Simulation summary

Crystal  Space group  System  Method  Remark  Result
RbCsAu4P2  F222  -  r²SCAN  -  lattice constant a 8.637 Å; lattice constant b 8.638 Å; lattice constant c 14.12 Å; density 6.738 g/cm³; mean distance to the nearest neighbour 2.709 Å; mean distance from P to its 4 nearest neighbours 2.333 Å
K2NaNbSe4(001) slab  I-42m  10.9 Å film  LDA  doubtful: it includes the strain energy of another functional's geometry  surface energy 0.3 J/m2
vanadium(III) oxyfluoride (VOF)  P4_12_12  neutral point defect v_F, 24-atom cell, from the pure elements  r2SCAN+rVV10  doubtful: it includes the strain energy of another functional's geometry  defect formation energy 6.1 eV
La4Au3Pb  Pmm2  -  PET-OMAD-S (machine-learned potential)  -  volume 28 Å³/atom